DFT results

[PBEsol+DMFT] rhombohedral PdNiO2 in R-3m: largest lasting moment of a d shell in the paramagnet = 1.051 μB, largest instantaneous moment of a d shell = 1.524 μB, mass enhancement of the quasiparticles = 3.068
[PBEsol+DMFT] monoclinic BaSr2NiO4 in C2/c, at 5 gigapascals: largest lasting moment of a d shell in the paramagnet = 1.864 μB, largest instantaneous moment of a d shell = 1.910 μB